We ran LAK on r²SCAN geometries on an In atom (bonded to 5 O; 3.08 Å from the defect) at interstitial H (charge -1; as a hydroxyl; nearest metals Zn at 2.5 Å, Zn at 2.5 Å, In at 2.6 Å, In at 2.9 Å and In at 3.1 Å) in amorphous InZnO_x (In/Zn = 1/1) (remark: such values missed their lab check, which had only other elements; a learned potential made the glass; it may ionize in a larger cell; metals trap two of the electrons, and in HSE06 such forms are almost never as stable as charge +1; includes a lasting rearrangement of the glass) and found that its quadrupole coupling C_Q of ¹¹⁵In is 238 MHz.

We ran HSE06 ΔSCF on r²SCAN+rVV10 geometries on a Cl atom (bonded to Al, and to Hf of the surface; one of 2 alike) of intact adsorbed AlCl3 on F/a-HfO2 at 6.7 F atoms nm⁻² (coverage 0.84 per nm²) (remark: its lab check passed, but had no case like this; one small patch, and a learned potential made the glass; the surface is metastable, as it has a lower form) and found that its core-level Cl 2p3/2 binding energy (from the vacuum level of the adsorbate-free surface, calibrated to one measured line) is 205.95 eV.

We ran rev-vdW-DF2//r²SCAN+rVV10 on the reaction SiH2Cl2(g) + H* → SiHCl2* + H2(g) (exchange with a surface group; the two bonds swap partners) at a surface Sn atom next to Ge on H/Ge(001)-(2×1) (2.56 nm² cell) (remark: not checked against measurements; a lower path may exist) and found that its activation barrier (from the adsorbed state) is 1.98 eV, its transition-state energy (relative to the separated reactants) is 1.74 eV, its reverse barrier (from the adsorbed products) is 2.27 eV and its overall barrier (largest rise from any state to a later one, desorption included) is 1.98 eV.

When a pair made of an oxygen monovacancy and lanthanum at the zirconium position in HZO (Pc, #7) (an ordered alloy, in its lowest form at each charge) is calculated with HSE (remark: not checked against measurements), the transition level above valence band (0/-1) is 4.57 eV, the pressure coefficient of the transition level's height above the valence band (0/-1) is 6 meV/GPa and the pressure coefficient of the transition level's depth below the conduction band (0/-1) is 5 meV/GPa.

We ran r²SCAN-D4//ωB97X-D3(BJ) on the gas-phase dissociative electron attachment e⁻ + Nb(SiMe3)Cl4 → NbCl4 + SiMe3⁻ (remark: not checked against measurements) and found that its thermochemical threshold energy at 0 K is 0.86 eV.

When Sb-doped rutile GeO2 (P42/mnm) with 6.25% of the Ge sites substituted (2.2×10²¹ cm⁻³) (periodic array of neutral dopants, at the undoped r2SCAN lattice, no spin-orbit coupling) is calculated with LAK on r²SCAN geometries (remark: not checked against measurements), the Fermi level above the conduction band edge (undoped host with as many electrons in jellium) is 1.550 eV.

When Sn–O bond cleavage in Sn(OH)2F-OSn(OH)3 (a cluster model of SnO2) by HF in aqueous solution (3 further explicit waters, etchant at 1 mol/L, a path on which the metal first binds the new group) is calculated with ωB97M-V/SMD//B3LYP-D4 (remark: this method missed its lab check; the change with temperature is unreliable; the metal has fewer neighbors than in many solids, so may react far more easily than its film; the metal may hold too few waters; ωB97M-V's barriers on metals are below measured ones; forms with a further bridge, which can be much lower, were left out), the Gibbs energy barrier at 80 °C (largest rise from the reactants or any minimum reached first) is 54.3 kJ/mol and the log10 of the Eyring rate per bond in s⁻¹ (80 °C, 1 mol/L of etchant) is 4.8.

We ran rev-vdW-DF2 on the reaction Cu(CH3N(CH2)CH2CH(CH3)O)(dmap)* → Cu(dmap)* + CH3N(CH2)CH2CH(CH3)O* on Al/Cu-terminated θ-CuAl2(101) (dmap: 1-dimethylamino-2-propoxide) (remark: this method puts whole depositions too far uphill; the surface itself rearranges) and found that its reaction energy (each species adsorbed separately) is -1.18 eV.

When an O atom (bonded to 1 In, 1 Ga and 1 Zn; 3.65 Å from the defect) at interstitial H (charge +1; as a hydroxyl; nearest metals Zn at 2.5 Å, In at 2.7 Å, Zn at 2.7 Å, In at 2.8 Å and Ga at 3.1 Å) in non-crystalline In–Ga–Zn oxide with [In]:[Ga]:[Zn] = 2:3:1 is calculated with r²SCAN (remark: not checked against measurements; a learned potential made the glass; includes a lasting rearrangement of the glass; without the cell's charged background, about 0.2 eV higher per unit of positive charge; with the core hole its sign may differ), the initial-state O 1s binding-energy shift (relative to its element's mean in the defect-free film) is -0.78 eV and the initial-state O 1s binding-energy shift (relative to the same atom without the defect) is 0.01 eV.

We ran rev-vdW-DF2 on a single B adatom on bare CoSi2(111), ending in a Si-Co-Si trilayer (remark: not checked against measurements; it lies within the top layers, so is no ordinary adatom) and found that its adsorption energy from the free atom (negative if bound) is -5.800 eV.

We ran DD-PBE0 on HSE06 geometries on a pair made of sulfur at the oxygen position and lithium at the gallium position in β-gallia (charge +1, spin 1/2, on the Ga site with 4 O at a mean 1.84 Å and the O site with 3 Ga at a mean 1.91 Å, about C1 symmetry, nucleus: S with 1 O at 1.59 Å, 1 Ga at 2.38 Å and 1 Li at 2.47 Å, part of the defect and with the most spin) (remark: this charge is never the stable one) and found that its quadrupole coupling eQVzz/h of ³³S is 47.2 MHz and its net spin on the atom (in its Voronoi cell) is 0.666 electrons.

When an O atom (of a hydroxyl; neighbours Ga at 1.87 Å (which has 4 O), In at 2.17 Å (5 O); H at 0.996 Å; 1.0 Å from the defect) at an O vacancy holding two H (charge +2; as one H on metal and a hydroxyl; the missing O was bonded to 1 Ga and 3 Zn; nearest metals Zn at 1.9 Å, Zn at 2.0 Å, Zn at 2.3 Å, Ga at 3.1 Å and Zn at 3.4 Å) in amorphous In-Ga-Zn oxide (In:Ga:Zn = 2:1:3) is calculated with HSE06 ΔSCF on r²SCAN geometries (remark: a learned potential made the glass; without the cell's charged background, about 0.2 eV higher per unit of positive charge), the core-level O 1s binding-energy shift (relative to its element's mean in the defect-free film) is 1.80 eV.

When an In atom (with a share of the trapped electrons; neighbours O at 2.07, 2.10 and 2.19 Å; nearest metal In at 2.66 Å; 1.47 Å from the defect) at an O vacancy (charge 0; the missing O was bonded to 3 In; nearest metals In at 1.5 Å, In at 2.3 Å, In at 2.8 Å, In at 3.8 Å and In at 3.9 Å) in amorphous In-Ga-Zn oxide (In:Ga:Zn = 4:1:1) is calculated with r²SCAN (remark: not checked against measurements; a learned potential made the glass; includes a lasting rearrangement of the glass; with the core hole its sign may differ), the initial-state In 1s binding-energy shift (relative to its element's mean in the defect-free film) is 0.41 eV and the initial-state In 1s binding-energy shift (relative to the same atom without the defect) is 0.97 eV.

When Si3Ge (P-4m2) doped with arsenic to 3.8×10²⁰ cm⁻³ (1.04% of the silicon sites) (ordered alloy, periodic array of neutral dopants, site beside 2 Si and 2 Ge, at the undoped r2SCAN lattice, site symmetry mm2, no spin-orbit coupling) is calculated with TASK on r²SCAN geometries (remark: not checked against measurements; another form is close in energy, and other methods may prefer it), the number of free electrons per dopant is 1.

We ran G0W0@ωB97X-D3(BJ)//ωB97X-D3(BJ) on gaseous Mo(C6H6)(CO)3 (name: (benzene)tricarbonylmolybdenum) (remark: not checked against measurements) and found that its binding energy of occupied level 13 (counted from the highest, with levels of like energy grouped) is 18.5 eV, its binding energy of occupied level 14 (counted from the highest, with levels of like energy grouped) is 20.6 eV, its binding energy of occupied level 15 (counted from the highest, with levels of like energy grouped) is 24.7 eV, its binding energy of occupied level 16 (counted from the highest, with levels of like energy grouped) is 27.4 eV and its binding energy of occupied level 17 (counted from the highest, with levels of like energy grouped) is 33.4 eV.

When the reaction SiH4* → SiH3* + H* on Rh(211) precovered with 5.6 Cl per nm² (1.07 nm² cell) is calculated with harmonic transition-state theory on rev-vdW-DF2 (remark: this method missed its lab check on clean surfaces' barriers; an adsorbed state may be short-lived; only a state on top of the layer, and a chemisorbed one may have been missed; it may split as it lands; no saddle, as the path falls straight to the products), the log10 of the forward rate constant in s⁻¹ (200 °C) is 11.7, the log10 of the forward rate constant in s⁻¹ (300 °C) is 11.6 and the log10 of the forward rate constant in s⁻¹ (400 °C) is 11.4.

We ran PBEsol on r²SCAN geometries on magnesium at the titanium position in titanium disilicide (Cmcm, #63) (remark: not checked against measurements) and found that its solution energy (against bulk Mg and bulk Ti) is 3.04 eV.

When the reaction Ir(MeCp)* → Ir(cyclo[C(CH2)CHCHCHCH])* + H* on Ir(100) is calculated with rev-vdW-DF2 (remark: the barrier may be too low, as DFT didn't follow the whole path), the C-H distance in the transition state (breaking bond) is 1.41 Å, the magnitude of the transition state's imaginary frequency (rigid slab) is 671 cm-1, the net Bader charge on the adsorbate in the transition state is -0.15 e and the zero-point correction to the forward barrier is -0.17 eV.

We ran ωB97X-D3(BJ) on the gas-phase ligand-exchange reaction Al(C2H5)(CH3)Cl + Zn(C2H5)2 → Al(C2H5)2Cl + Zn(C2H5)(CH3) and found that its Al-C distance (reacting bond in the first reactant) is 1.94 Å, its Al-C Mayer bond order (reacting bond in the first reactant) is 1.11, its Hirshfeld charge on the Al in the first reactant is 0.57 e, its Zn-C distance (reacting bond in the second reactant) is 1.96 Å, its Zn-C Mayer bond order (reacting bond in the second reactant) is 0.97 and its Hirshfeld charge on the Zn in the second reactant is 0.48 e.

When a pair made of a phosphorus monovacancy and nitrogen at the phosphorus position in gallium(III) phosphide (charge -1, atom: Ga with 1 N at 2.08 Å, 2 P at 2.44 to 2.60 Å and 1 Ga at 2.84 Å, 2.1 Å from the defect) is calculated with r²SCAN ΔSCF (remark: such values missed their lab check, which had only other elements; one k-point can split like atoms by about 0.3 eV), the core-level Ga 2p binding-energy shift (relative to the perfect crystal) is -0.46 eV, the initial-state part of the Ga 2p shift (relative to the perfect crystal) is -0.40 eV and the final-state (screening) part of the Ga 2p shift (relative to the perfect crystal) is -0.06 eV.

When aqueous [Rh(C2H8N2)(H2O)4]³⁺ (octahedral, singlet, ligand bound by 2 amine N; ligand, in any protonation state: ethylenediamine) is calculated with ωB97M-V/SMD//B3LYP-D4 with no outer waters, the HOMO energy is -11.526 eV, the LUMO energy (may be a diffuse state) is -0.333 eV, the continuum solvation energy is -1877.5 kJ/mol and the dipole moment (about the center of mass) is 4.81 D.

When a pair made of hydrogen in an interstitial position and silicon at the indium position in CuAu-I ordered InGaAs2 (P-4m2, #115) (In and Ga in alternate (001) planes (the real alloy is mostly random), charge 0) is calculated with r²SCAN, the Bader charge of As (mean over 3 atoms 2.5 Å from the defect's centre) is -0.75 e, the Bader charge of In (one atom 3.1 Å from the defect's centre) is 0.73 e, the Bader charge of Ga (mean over 2 atoms 3.1 Å from the defect's centre) is 0.69 e, the Bader charge of As (one atom 3.6 Å from the defect's centre) is -0.69 e, the Bader charge of As (mean over 2 atoms 3.7 Å from the defect's centre, the lower in value of 2 sorts there) is -0.69 e and the Bader charge of As (one atom 3.7 Å from the defect's centre, the higher in value of 2 sorts there) is -0.63 e.

We ran B3LYP-D4/C-PCM on the third transition state in the aqueous cleavage of the Si-N bond of Si(NHSiH3)2(NH2)-NHSiH3 (a cluster model of silicon nitride) by OH⁻ with N(CH3)4⁺ (3 further explicit waters, etchant at 1 mol/L, its parts already together, associative path; at this point: Si-N breaks) and found that its Si-N distance (bond to the leaving group) is 2.360 Å and its magnitude of the imaginary frequency is 70 cm-1.

We ran r²SCAN+rVV10 on rev-vdW-DF2 geometries on an ordered monolayer of the alcohol C8H18O (R-OH → RO* + H*, R = octyl, H* on a surface anion) on bare hexagonal La2O3(0001) (2.99 molecules per nm², 2 per cell) (remark: not checked against measurements; includes a rearrangement of the surface) and found that its reaction energy per molecule (from the uncoated surface and the gas, negative if favourable) is -1.86 eV.